DFT results

Q: What does r²SCAN ΔSCF give for amorphous InGaZnO_x (In/Ga/Zn molar ratio 1/1/4) (non-defective cell, melt-quench realization 2) (remark: such values missed their lab check; a learned potential made the glass)?
A: The Δ(ΔBE) vs. crystalline In2O3 (mean O 1s BE minus mean In 3d BE) is 0.20 eV, the shift in the mean binding-energy separation (O 1s minus Ga 2p) with respect to crystalline β-Ga2O3 is -0.42 eV and the Δ(ΔBE) vs. crystalline ZnO (mean O 1s BE minus mean Zn 2p BE) is -0.30 eV.

Q: What does r²SCAN+rVV10//rev-vdW-DF2 give for the reaction Mo((CH3)3CNH)((CH3)3CN)(NH3)* → Mo((CH3)3CN)(NH3)* + (CH3)3CNH* on Mo/N-terminated β-Mo2N(001) (remark: this method puts whole depositions too far uphill; the program warned about an electronic state)?
A: The energy of reaction with all species adsorbed separately is 0.65 eV.

Task: estimate the r²SCAN+rVV10 result for the reaction Si-H* + Si2Cl6 → Si-Si(SiCl3)Cl2* + HCl (ligand exchange on a hydrogen-ended surface; SiCl3 = trichlorosilyl) on Si(100)-(2×1) with H-Si-Si-H surface dimers (1.18 nm² simulation cell) (remark: not checked against measurements).
Answer: adsorption energy prior to reaction, negative for binding -0.46 eV, reaction energy ΔE, separated reactants → separated products 0.39 eV, overall reaction energy at the best site found, separated reactants to separated products 0.30 eV, reaction energy ΔE, separated reactants → adsorbed products (before desorption) 0.38 eV and ΔE_des of the gaseous product 0.00 eV

Task: estimate the optB88-vdW//r²SCAN+rVV10 result for tris(dimethylamino)(methyl)silane adsorbed on methylated amorphous SiO2 as a model for SiOCH, with 2.8 Si–CH3 nm⁻² and 1.4 OH nm⁻² (1.45 nm² periodic slab model) (remark: not checked against measurements; one patch of a glass that a learned potential made; the slab may have a lower form).
Answer: molecular ΔE_ads (negative for binding) -1.08 eV

Q: What does harmonic transition-state theory on rev-vdW-DF2 give for *Ta(NH2)Cl → *Ta(HCl)(NH) on ε-TaN(10-11) (N-terminated) (remark: this method missed its lab check on barriers)?
A: The log10 kf(200 °C) in s⁻¹ is -15.7, the log10 kf(300 °C) in s⁻¹ is -10.5, the log10 kf(400 °C) in s⁻¹ is -6.9 and the 300 °C reverse rate constant, log10(k/s⁻¹) is 8.5.

Q: What does HSE06 give for the F dopant at the O site of amorphous Ga-Zn-O with cation ratio Ga:Zn = 5:1 (at the position of a host O atom formerly bound to Ga (1.81 Å), Ga (1.87 Å) and Ga (1.96 Å)) (remark: a learned potential made the glass; not checked against measurements; one site in one model)?
A: The reaction energy ΔE for V_O (charge 0) + ½F2 → filled site (charge +1) with EF at the conduction band minimum (negative if favourable) is -3.54 eV and the reaction energy ΔE for V_O (charge +2) + ½F2 → filled site (charge +1) with EF at the conduction band minimum (negative if favourable) is -5.24 eV.

Q: What does RPBE//rev-vdW-DF2 give for the reaction Sc(acac)3* → Sc(acac)2* + acac* on Al/Sc-terminated Al3Sc(111) (acac: acetylacetonate) (remark: DFT didn't follow the whole path)?
A: The TS energy vs. gas-phase reactant is 0.96 eV.

Task: estimate the r²SCAN+rVV10//rev-vdW-DF2 result for cleavage of hydrogen from surface-bound CH3CCH3, with CH3CCH2 and H both staying adsorbed, on NiSi2(111) terminated by silicon (remark: not checked against measurements).
Answer: energy of reaction with all species adsorbed separately -0.38 eV

Q: What does HSE06 on r²SCAN geometries give for an O atom (neighbours Zn at 2.05 Å (which has 4 O), In at 2.06 Å (5 O), In at 2.10 Å (4 O), Zn at 2.16 Å (5 O); 3.43 Å from the defect) at an O vacancy holding one H (charge 0; as H on metal; the missing O was bonded to 2 In and 1 Ga; nearest metals In at 1.9 Å, Ga at 2.0 Å, In at 2.2 Å, Zn at 3.9 Å and Zn at 3.9 Å) in low-density a-InGaZnO4 (ρ = 5.53 g/cm³) (remark: a learned potential made the glass; this form is never the stable one in HSE06)?
A: The s contribution to the local spin moment in the PAW sphere is 0.005 electrons and the p contribution to the atom's net spin in its projector augmented-wave (PAW) sphere is 0.053 electrons.

Task: estimate the transition-state theory on r²SCAN+rVV10 result for the reaction Ru(tmm)(CO)3 → Ru(tmm)(CO)2* + CO* (Ru(tmm)(CO)3 = tricarbonyl(trimethylenemethane)ruthenium) at a full inhibitor layer of methanethiol (bound by MeSH → CH3S* + ½ H2; 6.2 per nm²), less one molecule per cell, on bare TiN(100) (1.78 nm² cell, gas at 10 Pa) (remark: not checked against measurements; an unconfirmed saddle; other bonds change too; with estimated vibrations).
Answer: lg(A/s⁻¹) for the forward reaction of the adsorbed reactant, T = 250 °C 11.3 and common logarithm of the forward reaction rate coefficient (per second, from the adsorbed state) at 250 °C -11.6

Q: What does DD-r²SCAN + one-dimensional multiphonon theory with HSE06 coupling give for the (F_C + V_Si) complex in 4H-SiC (on the hexagonal site of Si and the quasi-cubic site of C, magnetic moment 2 μB at charge +1 and 1 μB at charge 0, metastable configuration at charge 0) (remark: from an extrapolated curve; other routes probably dominate; such values missed their lab check badly, and real capture can be far faster)?
A: The electron trapping cross-section at 300 K, direct multiphonon mechanism, trap charge +1 before capture is 3e-20 cm².

Q: What does PBEsol give for Si diffusion along the Σ9 (221)[1-10] symmetric tilt grain boundary in fcc Cu (remark: the same calculation in r2SCAN missed its lab check)?
A: The Em of the Si–vacancy complex on Cu sites, ∥ [1-10] is 0.58 eV, the Em of the Si–vacancy complex on Cu sites, ∥ [11-4] is 0.80 eV, the Si interstitial(cy) migration barrier along [1-10] is 0.45 eV and the Si interstitial(cy) migration barrier along [11-4] is 0.70 eV.

Task: estimate the r²SCAN+rVV10 result for the reaction HfCl4 → HfCl3* + Cl* (dissociative adsorption) on bare rutile TiO2(110) (1.15 nm² simulation cell) (remark: not checked against measurements; sensitive to the slab's thickness).
Answer: adsorption energy prior to reaction, negative for binding -2.22 eV, reaction energy relative to the separated reactants -1.85 eV and ΔE_rxn from the separated reactants to the product, at the most favourable site found -3.15 eV

Task: estimate the r²SCAN + transition-state theory with r²SCAN vibrations result for Sc on Si's site paired with one Si vacancy in ScSi [Cmcm] (remark: this method missed its lab check on diffusion in compounds; uses lower magnetic states in which it wasn't relaxed).
Answer: lg D of the migrating defect in the [100] direction (a axis), D in cm² s⁻¹, 300 °C -29.2

Q: What does r2SCAN give for CsCl-type NiAl(110) under a thin melt-quenched Ta layer (layer of 26 atoms per nm², mean of 2 samples, 93 Å² surface cell) (remark: a learned potential made the layer)?
A: The avg. Al-Ta bond length, deposit–substrate is 2.84 Å and the avg. Ni-Ta bond length, deposit–substrate is 2.79 Å.

Q: What does vdW-DF2 give for 1,2,4-triazole adsorbed on W(110), with half a layer of O in threefold hollows (2×1) (molecular adsorbate, areal density 0.88 nm⁻²) (remark: at best metastable, as a reacted form is lower in r2SCAN+rVV10)?
A: The shortest adsorbate–surface N–W distance is 2.35 Å.

Task: estimate the r2SCAN result for InAs [F-43m] (in tension along [111], other stresses relaxed).
Answer: lowest normal-mode frequency of a small supercell at tensile strain ε = 15% (centre-of-mass translations omitted, negative for an unstable mode) 1.43 THz

Task: estimate the HSE06 result for Fe on Ga's site in β-Ga2O3 [C2/m] (in its lowest form at each charge) (remark: not checked against measurements).
Answer: Ω_rel at q = 0 1.8 Å^3

Q: What does r2SCAN give for a Zn atom (bonded to 4 O; 3.95 Å from the defect) at an O vacancy (charge 0; the missing O was bonded to 3 In and 1 Zn; nearest metals In at 1.2 Å, Zn at 2.1 Å, In at 2.3 Å, In at 3.1 Å and In at 3.2 Å) in amorphous indium zinc oxide with an atomic In:Zn ratio of 1:2 (remark: such values missed their lab check; a learned potential made the glass; the structure isn't a minimum in HSE06)?
A: The ⁶⁷Zn quadrupolar coupling constant C_Q is 18.1 MHz and the EFG tensor asymmetry is 0.88.

Q: What does PBE0-D3(BJ)//ωB97X-D3(BJ) give for HfCl2(NH2) → HfCl(NH2) + Cl (gas phase) (remark: not checked against measurements; the spin-orbit correction may lower a closed shell slightly too much)?
A: The 0 K bond dissociation energy is 5.30 eV.

Task: estimate the r²SCAN+rVV10 result for BH3 adsorbed on bare α-Al2O3(0001) (coverage 0.73 per nm², intact) (remark: not checked against measurements).
Answer: E(adsorbate/surface) − E(surface) − ½E(B2H6) -0.89 eV

Task: estimate the LDA on r²SCAN+rVV10 geometries result for a shorted capacitor of tetragonal (P4mm) BaTiO3 (001) between Ir(001) electrodes (17 cation planes thick, ending in BaO, fcc Ir strained to fit the film, abrupt single-domain model) (remark: the same calculation in HSE06 missed its lab check; carriers spilled into the film in r2SCAN+rVV10, so barriers and fields reflect a pinned band edge, not the interface).
Answer: EC − EF at the interface that the polarisation points away from -0.29 eV, electron SBH at the interface on the head side of the polarization vector 0.50 eV, EF − EV at the interface that the polarisation points away from 2.08 eV and p-type Schottky barrier with polarisation pointing towards the interface 1.30 eV

Task: estimate the harmonic transition-state theory on optB88-vdW//rev-vdW-DF2 result for H transfer to the surface, AlH3(N(CH3)3)* → AlH2(N(CH3)3)* + H*, on Al-terminated Al3Ti(110) (remark: the same calculation in rev-vdW-DF2 missed its lab check on barriers).
Answer: log10 kf(200 °C) in s⁻¹ 12.3, log10 kf(300 °C) in s⁻¹ 12.5, log10 kf(400 °C) in s⁻¹ 12.6, log10 of the reverse rate coefficient in s⁻¹ per surface site at 300 °C, for unit coverages of the reacting species 11.3 and log10 of the reactive sticking probability at 300 °C 0.0

Task: estimate the LDA on r²SCAN+rVV10 geometries result for a substrate-free film of 8 cation planes cut parallel to (100) from a halite-type MgO crystal (Fm-3m) ((2×2) surface cell, 2 × (O → NH) substitution per face per 35 Å²) (remark: not checked against measurements).
Answer: specific surface energy (mean of both faces, relative to the crystal and free NH3 and H2O at 0 K) 2.68 J/m², energy relative to the bulk rock salt (Fm-3m) phase and free NH3 and H2O at 0 K 366.3 meV per cation and E_sub per O replaced by NH (referenced to the clean slab, NH3 consumed, H2O formed, negative if favored) 1.624 eV